Computed values

DFT-r2SCAN gives GeSiO4 [P3121] a conduction-band density-of-states effective mass of 0.49 m_e, an effective density of states at the conduction band edge at 300 K of 8.6e+18 per cm³, a ΔE to next CB of 1.23 eV, a hole eff. mass of 8.5 m_e, a m*<sub>DOS</sub>,h of 14 m_e and a N<sub>V</sub> (300 K) of 1.4e+21 per cm³. DFT-r2SCAN predicts that ordered Rb<sub>0.75</sub>K<sub>0.25</sub>F [Pm-3m, cubic] has a conduction-band density-of-states effective mass of 0.50 m_e, an effective density of states at the conduction band edge at 300 K of 8.8e+18 per cm³, a ΔE to next CB of 1.56 eV, a hole eff. mass of 3.3 m_e, a m*<sub>DOS</sub>,h of 17 m_e and a N<sub>V</sub> (300 K) of 1.8e+21 per cm³. r2SCAN+rVV10 predicts that PtO<sub>2</sub> (platinum dioxide) [R-3m, rhombohedral] has a conduction-band density-of-states effective mass of 3.3 m_e, an effective density of states at the conduction band edge at 300 K of 1.5e+20 per cm³, a ΔE to next CB of 1.40 eV, a hole eff. mass of 3.2 m_e, a m*<sub>DOS</sub>,h of 6.9 m_e and a N<sub>V</sub> (300 K) of 4.6e+20 per cm³. DFT-r2SCAN predicts that K2CaTiO4 [Pmn21] has a conduction-band density-of-states effective mass of 0.68 m_e, an effective density of states at the conduction band edge at 300 K of 1.4e+19 per cm³, a ΔE to next CB of 1.14 eV, a hole eff. mass of 14 m_e, a m*<sub>DOS</sub>,h of 16 m_e and a N<sub>V</sub> (300 K) of 1.5e+21 per cm³. DFT-r2SCAN gives NaPtO(SO4) [C2/c] a conduction-band density-of-states effective mass of 6.1 m_e, an effective density of states at the conduction band edge at 300 K of 3.8e+20 per cm³, a CB1–CB2 separation within the CBM spin channel of 0.00 eV, a hole eff. mass of 1.6 m_e, a m*<sub>DOS</sub>,h of 9.4 m_e and a N<sub>V</sub> (300 K) of 7.2e+20 per cm³. r2SCAN+rVV10 gives Rb<sub>2</sub>HfS<sub>3</sub> [Cmcm, orthorhombic] a conduction-band density-of-states effective mass of 1.3 m_e, an effective density of states at the conduction band edge at 300 K of 3.8e+19 per cm³, a ΔE to next CB of 0.97 eV, a hole eff. mass of 0.79 m_e, a m*<sub>DOS</sub>,h of 1.7 m_e and a N<sub>V</sub> (300 K) of 5.8e+19 per cm³. r2SCAN+rVV10 predicts that Tl<sub>2</sub>HgSiSe<sub>4</sub> [I-42m, tetragonal] has a conduction-band density-of-states effective mass of 0.53 m_e, an effective density of states at the conduction band edge at 300 K of 9.6e+18 per cm³, a ΔE to next CB of 1.16 eV, a hole eff. mass of 0.75 m_e, a m*<sub>DOS</sub>,h of 1.3 m_e and a N<sub>V</sub> (300 K) of 3.6e+19 per cm³. r2SCAN+rVV10 gives C<sub>16</sub>H<sub>16</sub>O<sub>7</sub> [Fdd2, orthorhombic] a conduction-band density-of-states effective mass of 4.1 m_e, an effective density of states at the conduction band edge at 300 K of 2.1e+20 per cm³, a ΔE to next CB of 0.00 eV, a hole eff. mass of 14 m_e, a m*<sub>DOS</sub>,h of 8.1 m_e and a N<sub>V</sub> (300 K) of 5.8e+20 per cm³. DFT-r2SCAN gives Sc<sub>2</sub>SnS<sub>4</sub> [Cmcm, orthorhombic] a conduction-band density-of-states effective mass of 0.75 m_e, an effective density of states at the conduction band edge at 300 K of 1.6e+19 per cm³, a ΔE to next CB of 0.01 eV, a hole eff. mass of 0.54 m_e, a m*<sub>DOS</sub>,h of 0.59 m_e and a N<sub>V</sub> (300 K) of 1.1e+19 per cm³. r2SCAN+rVV10 predicts that C<sub>14</sub>H<sub>11</sub>F<sub>6</sub>N<sub>2</sub>OP [P-1, triclinic] has a conduction-band density-of-states effective mass of 2.9 m_e, an effective density of states at the conduction band edge at 300 K of 1.3e+20 per cm³, a ΔE to next CB of 0.09 eV, a hole eff. mass of 3.8 m_e, a m*<sub>DOS</sub>,h of 5.0 m_e and a N<sub>V</sub> (300 K) of 2.8e+20 per cm³. r2SCAN+rVV10 predicts that CuSb<sub>2</sub>F<sub>8</sub> [C2/m, monoclinic] has a conduction-band density-of-states effective mass of 16 m_e, an effective density of states at the conduction band edge at 300 K of 1.6e+21 per cm³, a CB1–CB2 separation within the CBM spin channel of 2.97 eV, a hole eff. mass of 5.8 m_e, a m*<sub>DOS</sub>,h of 14 m_e and a N<sub>V</sub> (300 K) of 1.3e+21 per cm³. r2SCAN+U predicts that SrFe<sub>2</sub>(SeO<sub>3</sub>)<sub>4</sub> [P2/m, monoclinic] has a conduction-band density-of-states effective mass of 12 m_e, an effective density of states at the conduction band edge at 300 K of 1e+21 per cm³, a CB1–CB2 separation within the CBM spin channel of 0.06 eV, a hole eff. mass of 8.6 m_e, a m*<sub>DOS</sub>,h of 6.3 m_e and a N<sub>V</sub> (300 K) of 3.9e+20 per cm³. DFT-r2SCAN predicts that Ac<sub>5</sub>Ru<sub>2</sub>O<sub>12</sub> [C2/m, monoclinic] has a conduction-band density-of-states effective mass of 15 m_e, an effective density of states at the conduction band edge at 300 K of 1.4e+21 per cm³, a CB1–CB2 separation within the CBM spin channel of 0.08 eV, a hole eff. mass of 2.9 m_e, a m*<sub>DOS</sub>,h of 8.0 m_e and a N<sub>V</sub> (300 K) of 5.7e+20 per cm³. DFT-r2SCAN predicts that Cs<sub>6</sub>PoO<sub>6</sub> [R-3, rhombohedral] has a conduction-band density-of-states effective mass of 0.60 m_e, an effective density of states at the conduction band edge at 300 K of 1.2e+19 per cm³, a ΔE to next CB of 1.41 eV, a hole eff. mass of 8.1 m_e, a m*<sub>DOS</sub>,h of 15 m_e and a N<sub>V</sub> (300 K) of 1.5e+21 per cm³. DFT-r2SCAN predicts that NaLiSe [Pnma, orthorhombic] has a conduction-band density-of-states effective mass of 0.26 m_e, an effective density of states at the conduction band edge at 300 K of 3.4e+18 per cm³, a ΔE to next CB of 1.37 eV, a hole eff. mass of 1.2 m_e, a m*<sub>DOS</sub>,h of 1.9 m_e and a N<sub>V</sub> (300 K) of 6.4e+19 per cm³. r2SCAN+U predicts that NiTe<sub>2</sub>O<sub>5</sub> [Pnma, orthorhombic] has a conduction-band density-of-states effective mass of 2.8 m_e, an effective density of states at the conduction band edge at 300 K of 1.2e+20 per cm³, a CB1–CB2 separation within the CBM spin channel of 0.03 eV, a hole eff. mass of 3.2 m_e, a m*<sub>DOS</sub>,h of 4.5 m_e and a N<sub>V</sub> (300 K) of 2.4e+20 per cm³.